DFT results

Within r2SCAN, the hafnium nitride Hf<sub>4</sub>N<sub>3</sub> (I4/mmm) is found to have a λ<sub>dip</sub> (reflectance) of 450 nm and a R at the reflectance dip of 42 %. Y3InTe2 (Immm) was studied in r2SCAN+rVV10, where its λ<sub>dip</sub> (reflectance) equals 410 nm and its R at the reflectance dip equals 32 %. Ti5InBi2 (I4/mcm) was studied in r2SCAN, where its λ<sub>dip</sub> (reflectance) equals 490 nm and its R at the reflectance dip equals 41 %. Within r2SCAN, LaAg3Zn (I4mm) is found to have a λ<sub>dip</sub> (reflectance) of 500 nm and a R at the reflectance dip of 57 %.